With DFT-HSE06, we obtain for a sheet of CrBr2 (C2/m) (4 layers) (remark: not the ground state) a largest single-site spin moment (m_max) of 3.798 μB.
Calculations on monoclinic KSbS₂ (001) (No. 15) (11.7 Å thick) with DFT-PBEsol yield an electron affinity χ of 3.50 eV.